At the HSE06 on r2SCAN geometries level, Bi_N at the (10-10) IDB* inversion domain boundary in aluminum nitride (AlN) (space group P6_3mc, no. 186) (defect charge of 0) (remark: not checked against measurements) shows an E_seg at the site nearest the fault plane, negative for binding of 0.216 eV and a segregation energy at the lowest-energy site near the fault (negative = bound) of -0.062 eV. At the DD-r2SCAN level, zinc-site magnesium next to an oxygen self-interstitial in IGZO (InGaZnO4) (space group P2/m, no. 10) (ordered-cation model, ground-state structure for each q) (remark: not checked against measurements) shows a charge-state -2 relaxation volume, Fermi level pinned to the valence band edge of 4.9 Å³, a V_rel (q = -2, EF = CBM) of -2.4 Å³, a linear strain dependence of the formation energy under in-plane biaxial tension on (001), defect charge -2, Fermi level pinned at the valence band edge of -289 meV/% and a formation energy strain slope, uniaxial tension ∥ [100], q = -2, EF − E_VBM = 0 of -55 meV/%. At the detailed balance with unit sticking on r2SCAN+rVV10//rev-vdW-DF2 level, SiCl2* on TiSi2(131) (C54 phase, Si/Ti termination, cell with a < b < c) (remark: the same calculation in rev-vdW-DF2 missed its lab check on binding energies; some starts fell apart, so it may be short-lived) shows a log10 k_des(200 °C) in s⁻¹ of -23.0, a log10 k_des(300 °C) in s⁻¹ of -16.0 and a log10 k_des(400 °C) in s⁻¹ of -11.1. At the B3LYP-D4/C-PCM with no outer waters level, the [Zn(C2H3N3)2(H2O)4]2+ cation in aqueous media (octahedral, singlet, ligand bound by 2 ring N, protonated at ring N ×2; ligand, in any protonation state: 1,2,4-triazole) shows a largest harmonic wavenumber of 3829 cm-1. According to PBEsol, interstitial B at the coincidence interface of Si-terminated CoSi2(111) with Ru(0001) (one solute atom per 0.86 nm², matched at 7:13 surface cells, rotated by 5.2°, Ru strained by 2% and 2%) (remark: the same calculation in r2SCAN missed its lab check; an idealized interface, with no sites tried inside the Ru; the conductor would break within itself first) has a Rice-Wang change in cleavage work per impurity atom (negative when embrittling), impurity left on the Ru side of the cleaved interface of -0.02 eV. At the rev-vdW-DF2 level, SiFI2* on Co/Si-terminated CoSi(100) (remark: some starts fell apart, so it may be short-lived) shows a shortest Si–Co bond length between adsorbate and surface of 2.18 Å, a shortest I–Co bond length between adsorbate and surface of 2.61 Å, a fluorine–silicon bond length in the adsorbate of 1.62 Å and a longest intra-adsorbate Si-I bond length of 2.81 Å. At the r2SCAN+rVV10 level, CCl4 adsorbed on the clean Cu(111) surface (molecular adsorbate, areal density 1.14 nm⁻²) (remark: at best metastable, as a reacted form is lower in r2SCAN+rVV10) shows a Q_Bader(adsorbate), net of -0.10 e and an adsorption-induced work function change of -0.78 eV. According to CCSD(T)//ωB97X-D3(BJ), the gas-phase dissociative ionization e⁻ + AlCl(OtBu) → Al(OtBu) + Cl⁺ + 2 e⁻ (remark: not checked against measurements) has a thermochemical threshold Eth(0 K) of 15.84 eV. According to LAK on r2SCAN geometries, a Zn atom (bonded to 4 O at 1.88 to 2.20 Å) in amorphous Ga-Zn oxide (Ga:Zn = 2:1) (defect-free, quenched sample 2) (remark: such values missed their lab check; a learned potential made the glass) has a nuclear quadrupole coupling constant C_Q of ⁶⁷Zn of 25.9 MHz. At the LAK level, interstitial O in a stack of monoclinic HfO2(010) sandwiched between Pt(111) electrodes (N = 9.4×10¹³ cm⁻², 1.9 Å from the electrode's outermost plane at interface 2) (remark: one site in one model; run without spin) shows a ΔN_Bader of the electrode due to the defect (positive for electrons gained) of -0.92 and a charge state of the O atom by Bader charge partitioning of -1.17 e. According to ωB97M-V without VV10//ωB97X-D3(BJ), gaseous Cu(C2H4) (name: (ethylene)copper) has a dipole moment of 2.89 D. At the r2SCAN+rVV10 + harmonic transition-state theory on rescaled r2SCAN geometries and vibrations level, F migration by the interstitial mechanism in RuSi (space group Pm-3m) (under 1 bar of F2, as if the solution stayed dilute and no compound formed) (remark: not checked against measurements) shows a log₁₀[Φ/(atoms m⁻¹ s⁻¹)] at 100 °C of -23.6, a log₁₀[Φ/(atoms m⁻¹ s⁻¹)] at 400 °C of -5.0 and a log₁₀[Φ/(atoms m⁻¹ s⁻¹)] at 800 °C of 3.7. According to rev-vdW-DF2, the H-loss step COOH* → CO2* + H* on the ScSi(010) slab (Sc/Si-terminated, bulk cell edges c < a < b) (remark: this method missed its lab check; the program warned about an electronic state) has an ETS − EIS, with the adsorbed reactant as initial state of 0.88 eV. At the rev-vdW-DF2//r2SCAN+rVV10 level, CH3(ads) on Si0.5Ge0.5(100)-(2×1)-H, with two H per dimer, one on each atom (coverage 0.82 per nm², reacted: CH4 (with H from the surface, unbound)) (remark: not checked against measurements; one random arrangement of the alloy; other products may be lower) shows an energy change on reactive adsorption of the gas-phase molecule (negative if exothermic) of -1.82 eV. At the r2SCAN level, silicon nitride (Si3N4) (space group P6_3/m, no. 176) (β-Si3N4 type, under purely uniaxial compressive stress along [0001]) (remark: not checked against measurements; approximate; only a few wavevectors were tested) shows an ideal strength (true stress, limited by elastic instability) of 83.1 GPa and a critical engineering compressive strain εc for the first lattice instability of 11.5 %. At the optB86b-vdW on r2SCAN geometries level, dissolved W in Hf (space group P63/mmc) (remark: the same calculation in r2SCAN missed its lab check on differences between solutes) shows an activation energy for vacancy-mediated diffusion at equilibrium, referenced to the most stable site of 3.02 eV.